DFT results

compound  symmetry  method  remark  result
orthorhombic IrPb2KO6  #58  r²SCAN  -  ΔH_f -1.16 eV/atom
monoclinic Mo3Cu2YbO12  #11  r²SCAN+U  -  density of states at the Fermi level 0.37 per eV per atom
orthorhombic PaTl3Se4  #65  r²SCAN+rVV10  -  minimum Pa–Se interatomic distance 2.69 Å; minimum Tl–Se interatomic distance 3.17 Å
BaPtAgBi2  P4/nmm  r²SCAN+rVV10  -  ΔH_f -0.62 eV/atom
tetragonal Pt12PdMn3  #123  r²SCAN  -  ΔH_f -0.40 eV/atom
BaBr3  P21/m  r²SCAN+rVV10  -  ratio of absorption cross-section to particle volume for a small sphere suspended in water at wavelengths of 400 to 700 nm 34 μm²/μm³; ratio of absorption cross-section to particle volume for a small sphere suspended in water at wavelengths of 700 to 1350 nm 0.47 μm²/μm³
cubic Bi12Pt4Sr  #204  r²SCAN+rVV10  -  bulk elastic modulus 76 GPa
monoclinic AcRbTe2O8  #12  r²SCAN  -  occupation n_5s per Te atom 0.7; DOS-weighted average of E − E_VBM over occupied Te 5s states -9.30 eV; occupation n_5p per Te atom 1.3; DOS-weighted average of E − E_VBM over occupied Te 5p states -5.14 eV; occupation n_2p per O atom 4.9; DOS-weighted average of E − E_VBM over occupied O 2p states -2.18 eV
Ta5Nb6Pt  Immm  r²SCAN  -  Ta-5d N(E_F) per eV per Ta atom 0.83; Nb-4d N(E_F) per eV per Nb atom 0.83; Pt-5d N(E_F) per eV per Pt atom 0.19
monoclinic SnRb3S3  #12  r²SCAN  -  r2SCAN band gap before spin-orbit correction 2.58 eV
rhombohedral AlZn2Mg4  #166  r²SCAN  elastically unstable  stiffness matrix element C11 68.0 GPa; stiffness matrix element C12 60.3 GPa; stiffness matrix element C13 22.5 GPa; stiffness matrix element C33 83.1 GPa; stiffness matrix element C44 16.2 GPa; stiffness matrix element C14 -19.4 GPa
monoclinic PdMg2Ca8  #12  r²SCAN  -  bulk elastic modulus 23 GPa
trigonal Mn2IBr2F  #156  HSE06  -  maximum absolute local magnetic moment on Mn (atomic-sphere integration) 4.53 Bohr magnetons
orthorhombic NiCuSbS3  #19  r²SCAN  -  electron band mass 0.83 m_e
rhombohedral Sc4Sr3O9  #146  r²SCAN  -  stiffness matrix element C11 246 GPa; stiffness matrix element C12 103 GPa; stiffness matrix element C13 60.8 GPa; stiffness matrix element C33 259 GPa; stiffness matrix element C44 42.7 GPa; stiffness matrix element C14 -3.8 GPa
orthorhombic Ga2Ag9Sr3  #71  r²SCAN  -  density of states at the Fermi level 0.40 per eV per atom
hexagonal elpasolite AlNaCs2F6  #166  r²SCAN  -  bulk elastic modulus 41 GPa
trigonal OsCrKO6  #149  r²SCAN shifted to the HSE06 gap  -  long-wavelength refractive index 2.82; clamped-ion dielectric permittivity ε(∞) 7.97; refractive index at 589 nm 2.97; zero-frequency electronic birefringence Δn(0) 1.008; double refraction for 589 nm light 2.252; E_onset (direct absorption, α = 1/μm) 1.35 eV
tetragonal Al8Fe4Eu  #139  r²SCAN  -  relative change in magnetic moment per unit volumetric strain, (dM/M)/(dV/V) 0.97; K 103 GPa
cubic NbCrSr2O6  #225  r²SCAN+U shifted to the HSE06 gap  -  long-wavelength refractive index 2.16; clamped-ion dielectric permittivity ε(∞) 4.69; refractive index at 589 nm 2.23; Abbe number V_d 23; E_onset (direct absorption, α = 1/μm) 4.36 eV; theoretical absorption threshold measured from the band-gap energy 1.09 eV
cubic Zn6MgCa12  #204  r²SCAN  -  reflectance at 450 nm 65 %; reflectance at 550 nm 73 %; reflectance at 633 nm 77 %; reflectance at 650 nm 78 %
Ca3Cu4Ga2  C2/m  r²SCAN  -  Ca-3d N(E_F) per eV per Ca atom 0.37; Cu-3d N(E_F) per eV per Cu atom 0.12; Ga-4s N(E_F) per eV per Ga atom 0.030; Ga-4p N(E_F) per eV per Ga atom 0.75
Ba3SrPu2O9  C2/m  r²SCAN  -  V/N 17.2 Å³/atom
orthorhombic Cu2ScSi  #63  r²SCAN  -  interband part of Im ε(ω) at a photon energy of 0.5 eV 29; interband part of Im ε(ω) at a photon energy of 0.75 eV 18; interband part of Im ε(ω) at a photon energy of 1 eV 11; interband part of Im ε(ω) at a photon energy of 1.25 eV 16; interband part of Im ε(ω) at a photon energy of 1.5 eV 20; interband part of Im ε(ω) at a photon energy of 2 eV 21
tetragonal Mn4V5Ti  #123  r²SCAN  -  plasma frequency 3.72 eV; square root of the mean-square Fermi velocity 3.35 ×10⁵ m/s; bulk resistivity × electron mean free path 13.2 ×10⁻¹⁶ Ω m²; minimum plasma frequency 2.61 eV; Drude plasma energy (maximum over directions) 4.16 eV; ρ_0λ along the best axis 10.7 ×10⁻¹⁶ Ω m²
Lu2GeBr2  R-3m  r²SCAN+rVV10  -  electron density-of-states effective mass 2.6 m_e; conduction band effective density of states N_c at 300 K 1.1e+20 per cm³; ΔE to next CB 2.39 eV; m_h 0.92 m_e; hole DOS mass m_dh 2.2 m_e; hole effective density of states (Nv) at 300 K 8.2e+19 per cm³
MgHfPt2Bi2  I-42d  HSE06  -  theoretical band gap 0.00 eV
rhombohedral AuPd2RhSc4  #166  r²SCAN  -  average Bader volume of Sc 10.7 Å^3; average Bader volume of Rh 25.1 Å^3; average Bader volume of Pd 24.1 Å^3; average Bader volume of Au 27.3 Å^3
monoclinic Sn3Rh2Sr2  #12  r²SCAN  -  colour parameter L* 73; a* 1; CIE b* -1; chroma C* 1
orthorhombic Rh2MoW  #25  r²SCAN  -  interband part of Im ε(ω) at a photon energy of 0.5 eV 37; interband part of Im ε(ω) at a photon energy of 0.75 eV 33; interband part of Im ε(ω) at a photon energy of 1 eV 32; interband part of Im ε(ω) at a photon energy of 1.25 eV 33; interband part of Im ε(ω) at a photon energy of 1.5 eV 34; interband part of Im ε(ω) at a photon energy of 2 eV 29
Hg3In2S6  R3  r²SCAN+rVV10  -  DOS-weighted average of E − E_VBM over occupied S 3p states -2.45 eV
triclinic Ni2Mn3TiP6O24  #1  r²SCAN+U  -  average Bader volume of Ni 10.3 Å^3; average Bader volume of Mn 7.3 Å^3; average Bader volume of Ti 6.7 Å^3; average Bader volume of P 2.8 Å^3; average Bader volume of O 14.7 Å^3